Relaxed structures from a DFT study of W on Hf's site near the interface of amorphous HfO2 on monolayer WSe2

They can include metastable forms and reference structures, such as a clean host or a free molecule. Learned potentials proposed many of the starting structures, and made any amorphous part.

A periodic cell (H8Hf49O104Se32W17, charge +2), relaxed in r2SCAN+rVV10:
210
Lattice="13.1978 0 0 0 11.4296 0 0 0 20.1295" pbc="T T T"
Se 8.634 0.655 1.543
Se 6.943 3.502 1.526
Se 10.298 3.5 1.546
Se 8.615 6.396 1.514
Se 1.983 0.645 1.63
Se 5.279 0.679 1.597
Se 11.929 0.66 1.599
Se 0.356 3.505 1.591
Se 3.612 3.478 1.61
Se 1.984 6.379 1.607
Se 5.247 6.371 1.554
Se 11.929 6.368 1.564
Se 0.357 9.233 1.597
Se 10.287 9.245 1.566
Se 3.605 9.272 1.617
Se 6.969 9.262 1.551
W 5.307 2.587 3.245
W 8.622 2.568 3.19
W 3.625 5.403 3.24
W 6.957 5.425 3.165
W 10.263 5.417 3.195
W 5.295 8.304 3.199
W 8.617 8.295 3.199
W 11.905 8.266 3.245
W 10.264 11.142 3.241
W 6.977 11.16 3.22
W 1.98 2.547 3.288
W 11.904 2.561 3.259
W 0.336 5.411 3.257
W 1.996 8.283 3.277
W 0.348 11.123 3.293
W 3.647 11.146 3.292
Se 6.999 3.547 4.842
Se 5.312 6.382 4.821
Se 8.598 6.373 4.832
Se 5.35 0.691 4.928
Se 8.615 0.684 4.889
Se 11.888 0.661 4.938
Se 0.328 3.522 4.943
Se 3.639 3.513 4.92
Se 10.234 3.534 4.882
Se 1.981 6.362 4.913
Se 11.874 6.361 4.911
Se 0.337 9.208 4.945
Se 3.675 9.22 4.929
Se 6.961 9.238 4.865
Se 10.246 9.227 4.901
Se 1.996 0.646 4.965
H 5.92 6.582 6.989
H 2.917 5.689 7.09
O 5.448 3.395 7.267
H 8.525 7.043 7.27
H 0.452 0.337 7.539
O 3.588 6.054 7.686
O 1.01 2.024 7.774
O 10.997 2.507 7.777
O 0.215 10.849 7.764
O 6.208 6.256 7.859
O 8.443 7.71 7.969
Hf 5.966 1.688 8.082
O 2.837 9.367 8.191
O 4.044 0.902 8.28
O 7.975 1.321 8.451
O 13.129 4.975 8.501
O 1.074 7.617 8.525
Hf 12.732 3.084 8.594
Hf 5.035 4.683 8.707
O 11.98 8.593 8.901
O 10.702 6.35 9.028
O 6.031 11.112 8.997
Hf 2.455 1.874 9.095
O 3.205 3.777 9.115
Hf 3.021 7.466 9.082
Hf 0.672 9.582 9.111
Hf 9.95 2.011 9.29
Hf 10.052 8.221 9.287
O 5.04 8.459 9.269
Hf 4.082 10.412 9.298
Hf 6.867 7.474 9.412
Hf 12.77 6.621 9.54
O 8.787 3.715 9.611
O 5.859 2.897 9.702
O 9.888 11.223 9.666
O 8.159 9.186 9.836
Hf 7.823 11.206 9.868
O 2.259 11.402 9.971
O 11.832 1.33 10.145
O 0.897 2.885 10.229
O 6.527 5.534 10.188
O 4.091 6.014 10.233
O 11.315 3.621 10.315
Hf 9.944 5.156 10.604
O 1.653 6.208 10.584
O 2.299 8.992 10.609
O 8.822 7.022 10.734
O 13.039 10.54 10.895
Hf 7.345 3.259 11.031
Hf 2.407 4.337 10.992
O 8.379 1.394 11.103
O 3.285 2.192 11.134
O 13.167 8.009 11.19
O 10.528 8.973 11.207
Hf 11.161 11.143 11.262
O 11.607 6.057 11.388
O 4.498 10.498 11.443
O 6.405 7.922 11.594
O 7.07 10.42 11.712
Hf 12.651 2.661 11.761
Hf 5.299 6.024 11.877
Hf 1.586 10.957 11.893
Hf 8.52 8.744 12.041
O 8.87 4.32 12.128
Hf 1.708 7.701 12.098
O 6.306 1.861 12.341
O 4.047 8.006 12.345
O 0.914 4.2 12.372
O 3.779 4.731 12.406
Hf 4.384 1.326 12.47
O 6.354 4.404 12.496
O 11.197 1.306 12.584
W 5.375 9.321 12.611
O 0.701 1.206 12.677
Hf 11.715 7.633 12.667
O 9.384 10.638 12.864
Hf 7.68 0.497 13.136
O 1.423 9.415 13.19
O 2.947 0.175 13.289
O 11.794 3.715 13.307
O 9.748 8.066 13.536
O 0.445 7.042 13.561
O 5.6 11.173 13.566
O 7.112 8.93 13.676
O 11.983 9.456 13.733
O 8.58 2.231 13.804
Hf 7.858 4.203 13.947
O 3.708 2.475 14.006
O 5.211 6.326 14.043
Hf 0.039 5.021 14.111
O 7.968 6.218 14.108
Hf 10.564 2.393 14.207
O 11.432 6.189 14.152
Hf 4.258 4.378 14.445
Hf 1.853 1.514 14.479
O 4.813 9.023 14.476
O 2.639 5.636 14.558
O 0.668 3.088 14.822
Hf 10.299 9.962 14.787
O 7.64 0.014 15.122
O 10.501 0.565 15.092
O 6.212 3.898 15.064
O 9.604 4.258 15.137
Hf 6.631 7.514 15.104
Hf 0.367 9.318 15.149
Hf 9.752 6.473 15.184
Hf 3.464 7.277 15.307
O 1.191 11.24 15.433
Hf 5.607 10.788 15.578
O 2.213 8.708 15.819
O 10.192 8.298 16
O 11.467 2.603 16.09
O 13.137 5.141 16.117
O 11.951 10.165 16.175
O 5.174 7.136 16.412
O 2.276 2.075 16.471
O 4.185 4.022 16.532
O 7.927 6.87 16.463
O 13.142 7.847 16.647
O 6.593 9.372 16.586
O 6.012 1.151 16.663
O 3.983 11.083 16.799
O 8.079 2.875 16.863
Hf 0.204 3.21 16.899
O 9.536 10.646 16.95
Hf 11.386 0.574 17.043
Hf 8.223 0.793 17.01
Hf 6.152 3.396 17.068
O 10.149 5.828 17.122
O 2.929 6.539 17.078
Hf 10.07 3.724 17.262
Hf 1.894 0.133 17.41
O 0.048 1.172 17.577
Hf 12.391 6.157 17.829
O 9.921 1.653 17.922
Hf 1.694 7.996 17.864
Hf 10.597 8.995 17.876
O 6.433 5.138 18.032
Hf 3.163 3.119 18.091
O 11.88 4.121 18.134
Hf 4.705 6.436 18.239
Hf 8.126 6.407 18.349
O 1.345 9.933 18.297
O 1.373 3.763 18.372
Hf 5.006 0.517 18.452
O 7.252 0.031 18.573
O 8.779 8.41 18.642
Hf 6.945 9.408 18.589
O 5.181 2.59 18.656
O 3.059 1.129 18.791
O 11.336 7.51 18.828
O 11.487 10.667 18.754
O 8.967 4.554 18.931
O 0.773 6.608 18.885
O 6.408 7.467 18.918
O 3.601 8.038 18.946
H 12.371 10.567 19.14
O 3.588 4.957 19.159
H 4.08 8.88 19.185
O 5.156 10.087 19.164
H 2.674 5.28 19.297
H 8.469 3.973 19.523

A periodic cell (H8Hf49O104Se32W17, charge +2), relaxed in r2SCAN+rVV10:
210
Lattice="13.1978 0 0 0 11.4296 0 0 0 20.1295" pbc="T T T"
Se 6.983 3.546 1.537
Se 8.656 6.435 1.526
Se 2.016 0.687 1.627
Se 5.324 0.72 1.6
Se 8.672 0.702 1.553
Se 11.962 0.703 1.601
Se 0.39 3.549 1.593
Se 3.651 3.516 1.611
Se 10.331 3.543 1.559
Se 2.021 6.419 1.605
Se 5.292 6.414 1.553
Se 11.969 6.407 1.58
Se 0.391 9.275 1.598
Se 3.648 9.316 1.605
Se 7.02 9.304 1.553
Se 10.325 9.287 1.571
W 8.655 2.613 3.206
W 3.665 5.448 3.236
W 6.994 5.467 3.176
W 10.302 5.459 3.207
W 8.659 8.337 3.209
W 5.337 8.35 3.193
W 7.016 11.2 3.226
W 10.303 11.183 3.248
W 2.014 2.588 3.285
W 5.345 2.627 3.25
W 11.942 2.604 3.265
W 0.379 5.451 3.265
W 2.038 8.329 3.268
W 11.945 8.309 3.252
W 0.384 11.165 3.292
W 3.685 11.189 3.285
Se 5.345 6.433 4.823
Se 8.636 6.414 4.841
Se 5.382 0.728 4.931
Se 8.654 0.724 4.896
Se 11.927 0.704 4.941
Se 0.37 3.562 4.948
Se 3.671 3.557 4.912
Se 7.025 3.59 4.862
Se 10.274 3.576 4.892
Se 2.025 6.414 4.911
Se 11.917 6.404 4.921
Se 0.384 9.252 4.946
Se 3.716 9.265 4.914
Se 6.998 9.278 4.87
Se 10.287 9.27 4.911
Se 2.034 0.687 4.965
H 2.966 5.533 6.994
H 5.928 6.449 6.99
O 5.346 3.315 7.3
H 8.506 7.022 7.263
H 0.25 0.255 7.6
O 3.518 5.854 7.722
O 0.893 2.017 7.837
O 10.989 2.596 7.797
O 13.19 10.772 7.815
O 6.185 6.144 7.878
O 8.398 7.679 7.969
O 3.1 9.226 7.963
Hf 5.868 1.597 8.085
O 3.958 0.829 8.28
O 7.899 1.188 8.372
O 0.013 5.033 8.433
O 1.031 7.707 8.529
Hf 12.686 3.18 8.67
Hf 5 4.594 8.763
O 11.89 8.56 8.928
O 10.655 6.298 8.987
Hf 2.996 7.449 8.96
Hf 2.354 1.766 9.111
Hf 9.803 1.85 9.104
O 5.938 11.066 9.072
Hf 0.515 9.605 9.249
O 3.255 3.593 9.347
Hf 9.986 8.174 9.313
O 5.075 8.372 9.319
Hf 3.995 10.308 9.283
Hf 6.829 7.4 9.417
Hf 12.742 6.63 9.523
O 9.83 11.13 9.617
O 5.908 2.82 9.707
O 8.886 3.595 9.652
O 2.006 11.214 9.755
O 8.087 9.112 9.858
Hf 7.753 11.109 9.878
O 6.457 5.467 10.211
O 3.98 5.976 10.24
O 11.527 1.495 10.251
O 0.898 2.85 10.305
O 11.622 3.932 10.426
O 2.456 8.935 10.439
Hf 9.993 5.138 10.603
O 1.516 6.253 10.617
O 8.806 6.976 10.755
Hf 2.297 4.459 10.979
O 12.961 10.747 10.984
O 8.376 1.308 11.073
Hf 7.367 3.191 11.06
O 13.184 8.197 11.117
O 3.108 1.492 11.158
O 10.465 9.017 11.22
Hf 11.042 11.206 11.326
O 11.546 6.277 11.356
O 4.47 10.418 11.512
O 6.366 7.851 11.647
O 7.068 10.368 11.746
Hf 12.611 2.755 11.846
Hf 5.231 5.964 11.876
Hf 1.623 11.259 11.861
Hf 1.721 7.884 12.048
O 8.878 4.312 12.112
Hf 8.498 8.68 12.064
O 6.302 1.806 12.317
O 0.884 4.257 12.416
O 3.742 4.618 12.378
O 3.988 7.951 12.398
O 6.341 4.36 12.505
Hf 4.41 1.174 12.554
W 5.356 9.249 12.643
O 11.251 1.316 12.74
Hf 11.735 7.75 12.669
O 0.74 1.351 12.788
O 9.398 10.684 12.891
Hf 7.686 0.477 13.147
O 1.379 9.599 13.076
O 11.817 3.773 13.42
O 2.945 0.133 13.453
O 0.513 7.14 13.527
O 9.764 8.075 13.529
O 5.623 11.135 13.605
O 7.104 8.899 13.704
O 11.936 9.569 13.721
O 8.553 2.245 13.773
Hf 7.864 4.232 13.934
O 3.74 2.453 14.005
O 5.192 6.279 14.034
O 7.993 6.241 14.07
Hf 0.11 5.11 14.175
O 11.506 6.277 14.161
Hf 10.541 2.442 14.277
Hf 4.278 4.344 14.458
O 4.793 8.985 14.506
Hf 1.903 1.562 14.561
O 2.628 5.571 14.59
Hf 10.249 10.07 14.838
O 0.757 3.189 14.905
O 6.245 3.917 15.078
O 9.618 4.282 15.124
Hf 6.64 7.477 15.117
Hf 0.352 9.461 15.086
O 7.707 11.331 15.12
Hf 9.792 6.509 15.157
O 10.23 0.694 15.31
Hf 3.434 7.233 15.308
O 1.225 11.269 15.506
Hf 5.642 10.745 15.614
O 2.075 8.609 15.769
O 10.184 8.364 15.959
O 11.525 2.627 16.124
O 11.948 10.348 16.068
O 13.17 5.24 16.194
O 7.967 6.828 16.439
O 5.168 7.092 16.395
O 2.337 2.089 16.529
O 4.23 4.003 16.54
O 6.074 1.134 16.62
O 6.635 9.317 16.588
O 8.144 2.882 16.845
O 12.913 8.065 16.846
O 4.022 11.067 16.835
Hf 8.329 0.802 16.94
Hf 0.256 3.268 16.948
Hf 6.219 3.428 17.082
O 10.231 5.848 17.085
O 2.928 6.572 17.107
O 9.624 10.62 17.127
Hf 11.422 0.619 17.167
Hf 10.11 3.748 17.282
Hf 1.95 0.176 17.482
O 0.104 1.23 17.641
Hf 10.819 8.94 17.817
Hf 12.378 6.15 17.941
Hf 1.675 8.039 17.863
O 9.966 1.707 18.005
O 6.465 5.166 18.042
Hf 3.24 3.142 18.133
O 11.912 4.125 18.197
Hf 4.752 6.498 18.259
Hf 8.191 6.453 18.348
Hf 5.101 0.522 18.449
O 1.449 3.808 18.403
O 1.403 9.97 18.359
O 7.325 0.064 18.52
O 8.875 8.397 18.583
Hf 7.089 9.444 18.574
O 5.267 2.598 18.656
O 11.7 10.6 18.74
O 3.147 1.152 18.83
O 9.017 4.592 18.928
O 0.8 6.662 18.916
O 11.261 7.433 18.945
O 6.474 7.511 18.904
O 3.625 8.117 18.901
H 12.613 10.496 19.061
O 3.665 4.996 19.168
H 4.116 8.946 19.155
O 5.275 10.108 19.166
H 2.747 5.308 19.306
H 8.528 4.015 19.532

A periodic cell (H8Hf49O104Se32W17, charge +2), relaxed in r2SCAN+rVV10:
210
Lattice="13.1978 0 0 0 11.4296 0 0 0 20.1295" pbc="T T T"
Se 8.714 0.776 1.544
Se 7.022 3.621 1.531
Se 5.331 6.472 1.55
Se 8.694 6.503 1.522
Se 7.052 9.365 1.538
Se 2.042 0.764 1.628
Se 5.361 0.794 1.581
Se 12.01 0.785 1.612
Se 0.423 3.634 1.604
Se 3.686 3.597 1.611
Se 10.371 3.62 1.553
Se 2.059 6.486 1.63
Se 12.005 6.479 1.58
Se 0.43 9.345 1.591
Se 10.363 9.345 1.575
Se 3.676 9.382 1.603
W 5.384 2.695 3.24
W 8.697 2.688 3.197
W 3.709 5.521 3.248
W 7.033 5.54 3.172
W 10.338 5.532 3.207
W 5.38 8.412 3.175
W 8.692 8.404 3.203
W 7.052 11.265 3.205
W 10.342 11.251 3.244
W 2.049 2.663 3.286
W 11.978 2.683 3.271
W 0.415 5.529 3.283
W 2.071 8.399 3.272
W 11.984 8.379 3.253
W 0.425 11.232 3.293
W 3.722 11.266 3.264
Se 5.386 6.512 4.824
Se 8.673 6.487 4.84
Se 5.421 0.787 4.907
Se 8.688 0.792 4.881
Se 11.965 0.772 4.939
Se 3.716 3.624 4.911
Se 7.064 3.662 4.85
Se 10.306 3.652 4.893
Se 2.082 6.494 4.94
Se 11.948 6.48 4.929
Se 0.42 9.323 4.949
Se 3.77 9.343 4.873
Se 7.033 9.35 4.858
Se 10.32 9.339 4.908
Se 2.079 0.755 4.959
Se 0.411 3.63 4.955
H 6.188 6.256 6.893
O 5.473 3.121 7.216
H 8.604 6.808 7.392
H 0.144 0.138 7.633
O 10.991 2.537 7.665
H 2.737 5.108 7.698
O 3.219 9.397 7.654
O 0.939 1.929 7.777
O 3.542 5.645 7.808
O 6.274 5.957 7.811
O 13.054 10.676 7.881
O 8.431 7.526 8.017
Hf 5.927 1.421 8.096
O 13.143 4.89 8.108
O 4 0.714 8.299
O 7.913 1.077 8.326
O 0.982 7.596 8.318
Hf 2.962 7.608 8.322
Hf 12.677 3.061 8.588
Hf 5.087 4.392 8.618
O 10.619 6.122 8.944
O 11.855 8.38 8.905
Hf 2.388 1.673 9.047
Hf 9.786 1.818 8.98
O 5.051 8.205 9.096
O 5.968 10.943 9.143
O 3.319 3.518 9.326
Hf 0.382 9.422 9.258
Hf 4.042 10.185 9.274
Hf 12.716 6.352 9.388
Hf 6.793 7.303 9.421
Hf 9.976 8.01 9.42
O 9.861 11.143 9.52
O 8.934 3.576 9.622
O 5.985 2.687 9.675
O 2.009 11.076 9.699
O 8.07 8.987 9.837
Hf 7.822 10.979 9.902
O 2.615 8.58 10.032
O 11.515 1.631 10.113
O 6.149 5.387 10.112
O 0.934 2.693 10.268
O 11.872 4.134 10.336
O 1.219 5.793 10.474
Hf 10.053 5.094 10.661
O 8.877 6.826 10.799
Hf 7.469 3.105 11.041
O 0.118 8.154 10.985
O 12.855 10.764 10.976
O 8.502 1.288 11.061
Hf 2.401 4.221 11.087
O 3.537 5.983 11.144
O 3.078 1.435 11.15
O 10.403 9.12 11.222
O 11.489 6.401 11.33
Hf 10.931 11.276 11.272
O 4.355 10.119 11.477
Hf 1.918 7.421 11.638
O 6.525 7.561 11.595
Hf 1.484 11.412 11.678
Hf 12.623 2.815 11.776
O 7.4 10.41 11.781
Hf 5.388 5.973 11.961
O 9.039 4.111 12.155
Hf 8.411 8.578 12.155
O 6.371 1.778 12.349
O 4.035 3.767 12.433
O 6.591 4.394 12.418
O 1.919 9.563 12.384
O 1.052 4.049 12.535
O 11.237 1.481 12.551
Hf 4.39 1.626 12.625
Hf 11.967 7.766 12.667
O 0.665 1.391 12.829
O 3.595 7.889 12.855
W 3.741 9.786 13.115
O 9.632 10.846 13.063
Hf 7.796 0.438 13.152
O 0.674 6.91 13.193
O 2.832 0.097 13.356
O 11.862 3.858 13.358
O 10.005 8.109 13.513
O 5.167 11.295 13.636
O 8.717 2.19 13.92
Hf 7.94 4.171 13.959
O 5.17 6.172 14.023
O 8.057 6.224 14.001
O 7.585 8.968 13.969
O 12.311 9.416 14.055
Hf 10.702 2.433 14.247
Hf 0.195 5.102 14.19
O 11.669 6.345 14.237
O 3.664 2.285 14.411
Hf 4.196 4.268 14.532
O 2.608 5.494 14.52
Hf 1.735 1.594 14.609
O 4.847 9.066 14.561
Hf 10.455 9.999 14.806
Hf 6.667 7.554 14.947
O 2.316 8.95 14.937
O 0.59 3.127 15
O 6.198 3.822 15.006
O 7.451 0.175 15.104
O 11.044 0.574 15.051
O 9.683 4.361 15.145
Hf 9.849 6.584 15.1
Hf 3.442 7.299 15.061
Hf 0.446 9.425 15.637
Hf 5.556 10.885 15.596
O 1.155 11.407 15.592
O 10.245 8.35 16.045
O 11.451 2.698 16.211
O 13.187 5.19 16.226
O 5.13 7.201 16.271
O 7.936 6.943 16.355
O 4.182 4.147 16.622
O 11.946 10.153 16.595
O 2.218 2.196 16.651
O 0.221 7.74 16.688
O 6.528 9.496 16.656
O 9.485 10.791 16.667
O 6 1.245 16.759
O 8.073 2.974 16.823
O 2.838 6.78 16.949
O 3.951 11.238 16.874
Hf 8.166 0.865 17.018
Hf 6.139 3.425 17.048
Hf 11.383 0.678 17.106
Hf 0.181 3.297 17.076
O 10.164 5.932 17.136
Hf 10.033 3.818 17.259
Hf 1.888 0.303 17.541
O 1.399 9.826 17.737
O 0.017 1.248 17.764
Hf 12.328 6.212 17.849
O 9.846 1.725 17.926
O 6.439 5.205 17.94
Hf 10.498 9.153 17.917
Hf 4.734 6.483 18.064
Hf 1.727 7.869 18.148
Hf 3.166 3.22 18.22
O 11.832 4.219 18.232
Hf 8.104 6.486 18.237
Hf 5.017 0.604 18.521
O 7.275 0.078 18.622
O 1.366 3.799 18.569
O 8.719 8.47 18.639
Hf 6.877 9.466 18.601
O 5.191 2.688 18.704
O 6.362 7.502 18.839
O 11.461 7.754 18.76
O 3.077 1.213 18.935
O 8.929 4.664 18.922
O 11.082 10.902 18.887
O 0.691 6.518 19.038
O 3.643 8.008 19.032
O 3.589 5.117 19.131
H 4.132 8.867 19.211
O 5.105 10.151 19.207
H 2.707 5.399 19.434
H 8.403 4.103 19.511
H 10.639 11.353 19.616

A periodic cell (H8Hf49O104Se32W17, charge +1, net moment 1 μB), relaxed in r2SCAN+rVV10:
210
Lattice="13.1978 0 0 0 11.4296 0 0 0 20.1295" pbc="T T T"
Se 8.624 6.417 1.547
Se 1.996 0.67 1.636
Se 5.299 0.703 1.61
Se 8.643 0.677 1.56
Se 11.937 0.685 1.612
Se 0.369 3.531 1.604
Se 3.631 3.51 1.625
Se 6.959 3.535 1.551
Se 10.308 3.529 1.563
Se 2.004 6.399 1.613
Se 5.271 6.396 1.581
Se 11.937 6.393 1.58
Se 0.364 9.258 1.601
Se 3.628 9.287 1.623
Se 6.978 9.277 1.578
Se 10.29 9.266 1.585
W 8.638 2.591 3.208
W 10.275 5.442 3.219
W 6.968 5.453 3.203
W 5.306 8.319 3.23
W 8.628 8.316 3.23
W 6.987 11.182 3.24
W 1.995 2.572 3.297
W 5.322 2.607 3.261
W 11.917 2.587 3.273
W 0.355 5.439 3.267
W 3.645 5.435 3.264
W 2.005 8.306 3.276
W 11.918 8.292 3.259
W 0.361 11.146 3.299
W 3.661 11.169 3.295
W 10.276 11.165 3.258
Se 5.356 0.711 4.942
Se 8.628 0.706 4.907
Se 3.654 3.536 4.934
Se 7.014 3.561 4.863
Se 10.25 3.554 4.902
Se 1.997 6.398 4.927
Se 5.323 6.402 4.877
Se 8.615 6.396 4.867
Se 11.895 6.388 4.926
Se 3.672 9.249 4.933
Se 6.97 9.263 4.893
Se 10.263 9.252 4.922
Se 2.01 0.668 4.971
Se 11.905 0.685 4.95
Se 0.346 3.548 4.953
Se 0.353 9.233 4.952
O 5.528 3.456 7.309
H 5.537 7.081 7.278
H 2.649 5.197 7.37
H 8.43 6.943 7.369
H 0.407 0.207 7.596
O 3.386 5.744 7.675
O 0.997 1.982 7.8
O 11.015 2.528 7.794
O 0.171 10.715 7.792
Hf 5.982 1.7 8.112
O 8.367 7.601 8.077
O 3.783 8.939 8.117
O 5.708 6.71 8.156
O 4.077 0.901 8.31
O 8.004 1.334 8.448
O 0.01 4.977 8.46
O 1.073 7.705 8.452
Hf 12.752 3.091 8.61
Hf 4.993 4.686 8.747
O 11.928 8.569 8.896
O 10.721 6.294 9.024
Hf 2.96 7.36 8.959
O 6.071 11.118 8.992
Hf 2.439 1.761 9.123
Hf 9.963 2.017 9.303
O 3.296 3.635 9.288
Hf 10.04 8.156 9.318
Hf 0.527 9.58 9.311
Hf 4.162 10.372 9.393
Hf 12.785 6.613 9.514
O 8.824 3.733 9.632
O 5.858 2.85 9.742
Hf 6.93 7.467 9.676
O 2.135 11.21 9.723
O 9.925 11.238 9.682
O 8.221 9.168 9.912
Hf 7.871 11.212 9.867
O 11.836 1.353 10.165
O 0.922 2.9 10.242
O 6.482 5.462 10.154
O 4.001 6.022 10.243
O 11.391 3.653 10.328
O 5.392 8.828 10.329
O 2.413 8.893 10.366
O 1.544 6.187 10.568
Hf 10.004 5.127 10.656
O 8.877 6.978 10.757
Hf 7.347 3.282 11.04
Hf 2.347 4.399 10.983
O 13.104 10.654 11.014
O 8.392 1.404 11.098
O 0.021 8.112 11.077
O 3.09 1.682 11.183
O 10.576 8.972 11.219
Hf 11.189 11.171 11.313
O 11.678 6.111 11.362
O 4.207 10.678 11.503
O 7.084 10.464 11.66
Hf 12.693 2.68 11.802
Hf 5.217 6.002 11.915
O 6.646 7.603 11.876
Hf 1.814 11.158 11.866
Hf 1.837 7.823 12.043
Hf 8.578 8.752 12.108
O 8.939 4.274 12.161
O 6.322 1.9 12.378
O 0.93 4.196 12.399
O 3.803 4.555 12.364
O 3.947 7.823 12.389
W 5.484 9.309 12.384
Hf 4.424 1.228 12.543
O 6.429 4.449 12.482
O 11.244 1.337 12.612
Hf 11.81 7.688 12.631
O 0.777 1.27 12.727
O 9.428 10.665 12.86
Hf 7.688 0.504 13.139
O 1.494 9.524 13.053
O 11.84 3.75 13.333
O 2.984 0.168 13.52
O 0.525 7.101 13.464
O 9.819 8.079 13.549
O 5.64 11.144 13.496
O 7.205 9.069 13.69
O 12.024 9.505 13.723
O 8.609 2.229 13.833
O 3.705 2.462 14.046
Hf 7.855 4.191 13.958
O 5.202 6.224 14.049
Hf 0.121 5.089 14.128
O 8.018 6.201 14.093
O 11.508 6.248 14.143
Hf 10.59 2.437 14.224
O 4.897 8.95 14.439
Hf 1.87 1.541 14.545
Hf 4.197 4.353 14.476
O 2.606 5.638 14.502
Hf 10.334 9.988 14.802
O 0.711 3.161 14.87
O 6.182 3.846 15.03
Hf 6.628 7.537 14.964
O 7.623 0.036 15.111
O 10.538 0.594 15.092
O 9.644 4.28 15.144
Hf 0.399 9.378 15.125
Hf 9.787 6.495 15.157
Hf 3.513 7.328 15.167
Hf 5.561 10.731 15.511
O 1.161 11.274 15.494
O 2.244 8.74 15.729
O 10.245 8.313 16.001
O 11.493 2.63 16.11
O 13.157 5.187 16.135
O 11.969 10.191 16.188
O 5.203 7.186 16.331
O 7.932 6.99 16.388
O 2.278 2.106 16.53
O 6.002 1.155 16.636
O 4.176 4.046 16.558
O 13.183 7.884 16.599
O 6.583 9.439 16.608
O 8.083 2.892 16.834
O 3.97 11.091 16.789
Hf 0.218 3.253 16.926
O 9.54 10.668 16.922
Hf 11.395 0.608 17.047
Hf 8.204 0.803 16.98
Hf 6.147 3.378 17.029
O 2.966 6.574 16.973
O 10.106 5.87 17.126
Hf 10.072 3.749 17.266
Hf 1.892 0.157 17.453
O 0.046 1.208 17.624
Hf 12.416 6.212 17.819
Hf 1.745 8.005 17.782
O 9.914 1.678 17.908
O 6.455 5.157 17.932
Hf 10.585 9.028 17.875
Hf 3.175 3.141 18.137
O 11.876 4.185 18.137
Hf 4.724 6.447 18.127
Hf 8.127 6.435 18.247
O 1.389 9.925 18.293
Hf 5.022 0.521 18.412
O 1.381 3.783 18.419
O 7.259 0.057 18.568
O 8.783 8.427 18.643
Hf 6.939 9.424 18.577
O 5.201 2.597 18.651
O 3.082 1.14 18.82
O 0.822 6.633 18.834
O 11.384 7.572 18.823
O 11.458 10.705 18.765
O 8.951 4.585 18.919
O 6.406 7.474 18.868
O 3.627 8.031 18.898
O 3.615 5.007 19.141
H 4.096 8.869 19.16
O 5.164 10.111 19.182
H 12.33 10.601 19.173
H 2.71 5.344 19.294
H 8.418 4.015 19.49
